According to r2SCAN, Rh migration by the vacancy mechanism in TiSi in Pnma (on Si's site, paired with a vacancy of Si, axes b < c < a) has a Bader charge of Rh in the lowest-energy configuration of -1.93 e, a magnetic moment of Rh in the lowest-energy state of 0 μ_B, a ΔV_rel (ground state) of 1.4 Å³, a shortest Rh-Si distance in the lowest-energy state of 2.40 angstrom and a shortest Rh-Ti distance in the lowest-energy state of 2.46 angstrom.

At the PBEsol on rescaled r²SCAN geometries level, an unsupported nanowire of diameter 0.59 nm with its axis along [001], made of ditungsten nitride in I41/amd, tetragonal (18 atoms/cell, cell formula W12N6, 300 K, I ∥ wire axis) (remark: not checked against measurements; functionals differ widely on its moments; very sensitive to the Fermi level) shows a G_ball of 0.869 G₀, a ballistic Landauer conductance per cross-sectional area G/A of 0.245 ×10¹⁵ S/m², a ballistic G/A as a fraction of the bulk value of 0.330 and a σ/σ_bulk (same constant τ) of 0.154.

At the HSE06 level, an interstitial tungsten atom (W_i) in MgZnSe2 in P-4m2, tetragonal (alloy with ordered site occupancies) (remark: a lower state may be missing; a further charge may be stable; this method missed its lab check) shows a max. stable charge state q of 3 e and a lower limit of the stable charge states of 0.00 e.

According to HSE06, an interstitial hydrogen atom (H_i) in cuprite (cuprous oxide) (spin state with total moment 1 μB for defect charge 0 and 0 μB for defect charge -1, metastable form of the defect at charge -1) has a ΔQ (0/-1) of 2.34 amu^½ Å and a max. atomic displacement, 0/-1 of 0.09 angstrom.

According to r2SCAN, silver diffusion by exchange with a vacancy in Ni2Al3 in P-3m1, trigonal (occupying the Ni lattice site, associated with a missing Ni atom) has a local magnetic moment on Ag in the transition state of 0 μ_B, a defect relaxation volume in the saddle-point configuration of 10.7 Å³, a nearest silver-aluminum distance at the transition state of 2.51 angstrom and a nearest silver-nickel distance at the transition state of 2.73 angstrom.

At the r2SCAN level, Au migration by the vacancy mechanism in IrAl in Pm-3m (on Al's site, paired with a vacancy of Al) (remark: this method missed its lab check; the ideal crystal is unstable in this method; may not be converged with the cell's size) shows a diffusion activation energy at constant vacancy concentration of 2.65 eV.

At the HSE06 level, Ca on Hf's site next to W on Hf's site in monoclinic HfO2 in P21/c (in its lowest form at each charge) (remark: not checked against measurements) shows an E(0/-1) - E_VBM of 3.33 eV, a pressure dependence of the (0/-1) level above EV, d(ET − EV)/dP of 10 meV/GPa and a pressure derivative of the (0/-1) level depth below the conduction-band minimum of -9 meV/GPa.

According to RPBE//rev-vdW-DF2, CH3NCH2 adsorbed on Al/Cu-terminated θ-CuAl2(101) (remark: the same calculation in rev-vdW-DF2 missed its lab check) has an adsorption energy (negative values indicate binding) of -0.69 eV and a formation energy w.r.t. CH4(g) + NH3(g) + H2(g) of 2.63 eV.

According to HSE06 on r²SCAN geometries, a Ga atom (bonded to 4 O at 1.84 to 1.87 Å) in amorphous Ga-Zn oxide (Ga:Zn = 5:1) (defect-free, quenched sample 8) (remark: such values missed their lab check; a learned potential made the glass) has a C_Q(⁷¹Ga) of 16.8 MHz.

According to HSE06, an interstitial gold atom (Au_i) in ScAl7N8 in Cm, monoclinic (ordered alloy, elemental reference states for all atomic chemical potentials) (remark: a lower state may be missing; not checked against measurements) has a defect formation enthalpy with the Fermi energy at midgap of 5.75 eV, a defect charge state q (EF at midgap) of 1 e, an E_f(q = +3, EF = E_VBM) of 2.81 eV, an E_f(q = +1, EF = E_VBM) of 3.08 eV, an E_f(q = -1, EF = E_VBM) of 10.96 eV and an E_f(q = -2, EF = E_VBM) of 16.02 eV.

At the DD-r²SCAN level, Li on Zn's site next to Li on Zn's site in wurtzite ZnO in P63mc (in its lowest form at each charge) (remark: not checked against measurements) shows an E(0/-1) - E_VBM of 0.74 eV, a pressure dependence of the (0/-1) level above EV, d(ET − EV)/dP of -32 meV/GPa and a pressure derivative of the (0/-1) level depth below the conduction-band minimum of 47 meV/GPa.

According to r2SCAN, an In atom (bonded to 6 O; 2.95 Å from the defect) at interstitial H (charge +1; as a hydroxyl; nearest metals Ga at 2.4 Å, In at 2.6 Å, In at 2.7 Å, In at 2.9 Å and Ga at 3.1 Å) in amorphous In-Ga oxide (In:Ga = 1:2) (remark: such values missed their lab check, which had only other elements; a learned potential made the glass; the sign means little, as η is near 1) has a ¹¹⁵In quadrupolar coupling constant C_Q of 148 MHz and an asymmetry ηQ of the quadrupole coupling tensor of 0.99.

According to r2SCAN, a Ga atom (bonded to 4 O; to 5 O without the defect; 3.55 Å from the defect) at an O vacancy (charge +2; the missing O was bonded to 2 In and 1 Zn; nearest metals In at 1.7 Å, In at 2.4 Å, Zn at 2.8 Å, Ga at 3.1 Å and Zn at 3.5 Å) in amorphous In-Ga-Zn oxide (In:Ga:Zn = 2:1:2) (remark: not checked against measurements; a learned potential made the glass; without the cell's charged background, about 0.2 eV higher per unit of positive charge; with the core hole its sign may differ) has an initial-state ΔBE(Ga 1s) vs. the Ga mean in the defect-free film of 0.21 eV and a ΔEB(Ga 1s, initial state) with respect to the same site in the defect-free cell of 0.11 eV.

At the r²SCAN+rVV10 level, SiMe2(NMe2)2 adsorbed on bare Cu(100) (coverage 0.99 per nm², intact) (remark: this method missed its lab check) shows an E_ads (negative for stable adsorption) of -1.39 eV.

At the HSE06-D3(BJ)//r²SCAN+rVV10 with a ωB97M-V cluster correction level, the etch step (*NH)SiF(CH3)2 + HF(g) + NH3(g) → *NH2 + NH3(g) + SiF2(CH3)2(g) (HF breaking the last Si-N back bond, with NH3 as the proton's relay) on α-cristobalite SiO2(101) surface with 4.9 single silanols/nm² (A_cell = 1.63 nm²) (remark: r2SCAN+rVV10 missed its lab check on barriers; a higher saddle may lie on the way; a proton is already shared or passed in the adsorbed state) shows an activation energy from the adsorbed state of 0.61 eV and an overall energy barrier (largest increase from any state to a subsequent one, including desorption) of 0.99 eV.

At the r²SCAN molecular dynamics level, the Se recoil in tungsten diselenide (2H polytype, 3 W bonds, 150-atom cell, 0 K, lattice relaxed with r2SCAN+rVV10, recoil direction [-1 0.24 0.76 0.03], 38° from a bond, straight path passing 1.0 Å from the Se atom 3.1 Å ahead, single trajectory, initial kinetic energy 27.1 eV) shows a final number of selenium vacancies (V_Se) of 1, a final number of tungsten vacancies (V_W) of 0.00, a final count of defect atoms (interstitials + shifted atoms + antisites) of 1, a N_repl (same-species replacements) of 0.00 and a final PKA distance d_final from its starting site of 7.6 angstrom.

At the HSE06 level, an yttrium substitutional on germanium paired with a nitrogen substitutional on oxygen (Y_Ge–N_O) in alpha-quartz germanium dioxide (charge 0, spin 1, about C1 symmetry, nucleus: O with 2 Ge at 1.75 Å, 3.17 Å from the atom with the most spin) shows a site-projected net spin of p character (PAW sphere) of 0.006 electrons.

At the r²SCAN + T-matrix level, a platinum substitutional on carbon (Pt_C) in 3C-silicon carbide (q = +2) (remark: not checked against measurements; the defect's scattering is probably a little low; a charged defect's resonance can depend on the cell's size) shows a frequency of the lowest phonon-scattering resonance, sharp or broad, determined from scattering phase shifts of 2.7 THz.

According to HSE06, Al on Zr's site next to N on O's site in HfZrO4 in Pc (polar orthorhombic phase, Hf and Zr in alternate (001) planes, charge +1, spin 1/2, on the O site with 1 Hf and 2 Zr at a mean 2.11 Å, about C1 symmetry, nucleus: O with 2 Hf at 2.03 to 2.13 Å and 1 Zr at 2.11 Å, 2.61 Å from the atom with the most spin) has an isotropic hyperfine parameter a for ¹⁷O of -8.32 MHz, an electron–nuclear dipolar coupling constant T for ¹⁷O (A∥ = A_iso + 2T) of -4.79 MHz, a quadrupolar coupling constant χ of oxygen-17 of 1.70 MHz, an asymmetry of the EFG tensor of 0.20, a spin-up minus spin-down electron count in the atom's Voronoi cell of 0.027 electrons and a net s-electron spin within the atom's projector augmented-wave sphere of 0.001 electrons.

At the r²SCAN+rVV10 level, tetragonal SrTiO3(001), SrO-ended, hydroxylated and restructured, bearing OH bridged between two Sr as well as lattice OH, with 1.7 HF nm⁻² adsorbed (1.21 nm² slab cell) shows a valence band maximum of the slab's upper half relative to vacuum of -5.60 eV and an E_LUMO − E_vac for the upper half of the slab of -3.00 eV.

According to LDA, wz-BeO with a cation-site Zn concentration of 8.33% (stress-free, one Be44Zn4O48 SQS, homogeneous ferroelectric reversal along the path through the layered-hexagonal nonpolar reference) (remark: the same calculation in r2SCAN+rVV10 missed its lab check; real films switch at far lower fields) has an ideal coercive field from the steepest point of the switching energy profile, forward of 46.2 MV/cm and an intrinsic switching field from the maximum slope of the energy path, backward of 46.3 MV/cm.

According to HSE06 + transition-state theory with r²SCAN prefactors, H interstitial in amorphous In-Ga-Zn-O (In:Ga:Zn = 4:1:1) (averaged over sites) (remark: a learned potential made the glass; not checked against measurements) has a log10 proton hopping rate [s⁻¹], lowest-Ea jump to a neighboring O, charge +1, 100 °C of 6.0, a log10 proton hopping rate [s⁻¹], lowest-Ea jump to a neighboring O, charge +1, 250 °C of 8.0 and a log10 proton hopping rate [s⁻¹], lowest-Ea jump to a neighboring O, charge +1, 400 °C of 9.1.

According to HSE06 on r²SCAN geometries, an In atom (bonded to 5 O at 2.11 to 2.19 Å) in amorphous In-Zn oxide (In:Zn = 2:1) (defect-free, quenched sample 8) (remark: such values missed their lab check, which had only other elements; a learned potential made the glass; the sign means little, as η is near 1) has a ¹¹⁵In quadrupolar coupling constant C_Q of -79 MHz.

According to r2SCAN, a Zn atom (with a share of the trapped electrons; neighbours O at 1.93, 1.94 and 2.04 Å; nearest metal Zn at 2.83 Å; 1.55 Å from the defect) at an O vacancy (charge 0; the missing O was bonded to 3 In and 1 Zn; nearest metals Zn at 1.5 Å, In at 2.1 Å, In at 2.1 Å, In at 2.6 Å and In at 3.5 Å) in a-InGaZnO (In:Ga:Zn = 2:1:1) (remark: a learned potential made the glass; it may ionize in a larger cell) has an additional s electron count in the atom's sphere compared with its defect-free value of 0.05.

According to r2SCAN, an In atom (bonded to 6 O at 2.13 to 2.40 Å) in a-InGaZnO (In:Ga:Zn = 3:2:1) (sample 7, generated by quenching, no defect introduced) (remark: such values missed their lab check, which had only other elements; a learned potential made the glass) has a ¹¹⁵In quadrupolar coupling constant C_Q of 120 MHz and an asymmetry ηQ of the quadrupole coupling tensor of 0.89.

According to r²SCAN+rVV10, an N atom (bonded to 2 C and Hf) of intact adsorbed Hf(NEtMe)4 on bare NiSi(010), in the setting Pnma, whose b is the shortest axis (coverage 0.44 per nm²) (remark: the thin slab distorts; the surface is metastable, as it has a lower form) has a r(N-C) of 1.46 angstrom, a r(N-Hf) of 2.06 angstrom and a vertical distance above the highest heavy atom of the adsorbate-free surface of 4.3 angstrom.

According to ωB97M-V//ωB97X-D3(BJ), gaseous La(vinyl)3 (name: trivinyllanthanum) has a weight of La-centered 5d orbitals in the relaxed anion's excess-electron orbital of 34 %, a weight of La-centered 6s orbitals in the relaxed anion's excess-electron orbital of 34 %, a weight of C-centered 2p orbitals in the relaxed anion's excess-electron orbital of 5 %, a proportion of the added electron's orbital lying outside the occupied shells of the free atoms at the optimized anion geometry of 24 % and a r.m.s. radius of the attached electron's orbital in the geometry-optimised anion of 3.0 angstrom.

According to r2SCAN, an unsupported nanowire of diameter 0.63 nm with its axis along [100], made of diplatinum silicide in I4/mmm, tetragonal (modeled as a periodic Pt5Si3 cell of 8 atoms) (remark: partly reconstructed from the ideal cut) has a broadened density of states at the Fermi level (EF in the band gap) of 0.173 states/(eV atom).

At the B2GP-PLYP-D3(BJ)//ωB97X-D3(BJ) level, the gas-phase ion-pair formation e⁻ + CrO2H(NMe2) → Cr(O)H(NMe2)⁺ + O⁻ + e⁻ (remark: not checked against measurements; the double hybrid and the other functionals disagree) shows a thermochemical threshold at 0 K of 14.28 eV.

According to HSE06 + one-dimensional multiphonon theory, a nitrogen substitutional on oxygen paired with a magnesium substitutional on zinc (N_O–Mg_Zn) in IGZO in P2/m, monoclinic (cation-ordered structure, O site coordinated by 2 Ga + 2 Zn, average distance 1.99 Å, total magnetic moment 2 μB for q = +3 and 1 μB for q = +2, metastable configuration for q = +3) (remark: one charge is never the lowest (negative U); the pair isn't bound at some charges; from an extrapolated curve; other routes probably dominate; depends on where the coupling is taken; such values missed their lab check badly, and real capture can be far faster) has a direct nonradiative multiphonon electron capture cross section at room temperature, initial charge state +3 of 5.7e-15 cm², a direct nonradiative multiphonon electron capture cross section at T = 150 K, initial charge state +3 of 5.2e-15 cm², a direct nonradiative multiphonon electron capture cross section at T = 450 K, initial charge state +3 of 6.2e-15 cm², a direct multiphonon electron capture coefficient at room temperature for the defect in charge state +3 of 1.3e-07 cm³/s and an Ea of the electron capture cross section around 300 K, defect initially in charge state +3 of 0.01 eV.

At the r²SCAN+rVV10 level, a shorted capacitor of polar (Pca21) Hf0.5Zr0.5O2 (001) between W(110) electrodes (8 cation planes thick, ordered alloy, bcc W strained to fit the film, abrupt single-domain model, polarization counted from cubic fluorite, with Mo in place of the metal of the electrode's first plane at its top interface, polarized toward the top interface, at the interface that the polarization points away from) (remark: not checked against measurements) shows a density of atomic contacts across the interface between film-side Hf and electrode-side W of 15.1 per nm², a minimum distance between Hf in the film and W in the electrode of 2.94 angstrom and a mean separation of film Hf and electrode W atoms in contact across the interface of 3.51 angstrom.

According to transition-state theory with Eckart tunneling on PW6B95-D3(BJ)//ωB97X-D3(BJ), the ligand swap between SiH[N(CH3)2]3 and SiH2Cl2 in the gas phase, forming SiCl[N(CH3)2]3 + SiH3Cl (remark: not checked against measurements; part of the path wasn't followed, so the barrier may be higher) has a log10 rate constant (cm3 molecule-1 s-1, 100 °C, high-P limit) of -31.4, a log10 rate constant (cm3 molecule-1 s-1, 200 °C, high-P limit) of -28.0, a log10 rate constant (cm3 molecule-1 s-1, 300 °C, high-P limit) of -25.8 and a log10 rate constant (cm3 molecule-1 s-1, 400 °C, high-P limit) of -24.2.